{"compound": "zinc silicon nitride", "space_group": "R3m, rhombohedral", "system": "(11-20)-oriented surface, 9.2 Å film", "method": "DFT-PBEsol", "EA [eV]": 4.27}
{"compound": "ordered In0.5Al0.5YN2", "space_group": "P3m1, trigonal", "system": "(11-20)-oriented surface, 5.4 Å film", "method": "HSE06@PBE", "EA [eV]": 2.68}
{"compound": "BiSbSeTe2", "space_group": "C2/m", "system": "sheet, 2 layers", "method": "PBE+D3", "EA [eV]": 4.48}
{"compound": "1T-hafnium disulfide", "space_group": "P-3m1, trigonal", "system": "atomically thin sheet, 4 layers", "method": "PBE+D3(BJ)", "EA [eV]": 5.23}
{"compound": "ScIn2N3", "space_group": "Cmc21", "system": "(100) surface, 16.0 Å film", "method": "DFT-r2SCAN", "EA [eV]": 4.08}
{"compound": "gallium antimonide", "system": "film, in (110) orientation,, about 9 Å thick", "method": "HSE06@PBE", "EA [eV]": 3.85}
{"compound": "Ba2SnPbO6", "space_group": "I4/m, tetragonal", "system": "(100)-oriented surface, 11.8 Å film", "method": "rVV10", "EA [eV]": 5.81}
{"compound": "potassium hydride", "space_group": "Fm-3m, cubic", "system": "(110)-oriented surface, 11.9 Å film", "method": "DFT-PBEsol", "EA [eV]": 0.81}
{"compound": "BiSb3Se2Te4", "space_group": "Cm, monoclinic", "system": "(010)-oriented surface, 4.2 Å film", "method": "HSE06@PBE", "EA [eV]": 3.28}
{"compound": "2H-silicon carbide", "space_group": "P63mc, hexagonal", "system": "(10-10)-oriented surface, 10.7 Å film, hydrogen-capped", "method": "rev-vdW-DF2", "EA [eV]": 2.27}
{"compound": "CsGeBr2Cl", "space_group": "Cm", "system": "(010) surface, 12.0 Å film", "method": "DFT-PBE", "EA [eV]": 3.25}
{"compound": "ordered In0.5Al0.5P", "space_group": "P-4m2, tetragonal", "system": "(100)-oriented surface, 18.0 Å film", "method": "optB86b-vdW", "EA [eV]": 4.33}
{"compound": "PbSnTe2", "system": "(110) film, about 10 Å thick ({100} on the underlying cubic axes)", "method": "DFT-r2SCAN", "EA [eV]": 3.71}
{"compound": "ordered InSe0.5S0.5", "space_group": "P-3m1, trigonal", "system": "atomically thin sheet, 3 layers", "method": "PBEsol+D3", "remark": "doubtful", "EA [eV]": 4.74}
{"compound": "AgBiO2", "space_group": "C2/m, monoclinic", "system": "(010)-oriented surface, 7.1 Å film", "method": "DFT (LDA)", "EA [eV]": 3.52}
{"compound": "Ga2NAs", "space_group": "P3m1", "system": "(11-20) surface, 5.4 Å film", "method": "DFT-PBEsol", "EA [eV]": 4.54}
{"compound": "CrAsS4", "system": "atomically thin sheet", "method": "DFT-r2SCAN", "remark": "not the ground state", "EA [eV]": 5.49}
{"compound": "Cu3In2AlO6", "system": "(100) film, about 14 Å thick (on the ordered crystal's own axes)", "method": "DFT-r2SCAN", "EA [eV]": 5.45}
{"compound": "potassium hexafluoroplatinate(IV)", "space_group": "P-3m1, trigonal", "system": "(10-10)-oriented surface, 10.2 Å film", "method": "DFT-PBE", "EA [eV]": 3.31}
{"compound": "ordered Ge0.5Si0.5O2", "space_group": "P21/c, monoclinic", "system": "(010)-oriented surface, 8.7 Å film", "method": "DFT-PBE", "EA [eV]": 5.56}
{"compound": "VReSe2S2", "system": "atomically thin sheet", "method": "MS2", "remark": "doubtful", "EA [eV]": 4.40}
{"compound": "YNbO4", "space_group": "P2/c", "system": "(001) surface, 5.3 Å film", "method": "DFT-PBEsol", "EA [eV]": 3.17}
{"compound": "diamond cubic silicon", "space_group": "Fd-3m, cubic", "system": "(111)-oriented surface, 12.6 Å film, hydrogen-capped", "method": "DFT-HSE06", "EA [eV]": 3.50}
{"compound": "MoSeTe", "space_group": "P63mc", "system": "sheet, 3 layers", "method": "optB86b-vdW", "remark": "doubtful", "EA [eV]": 5.42}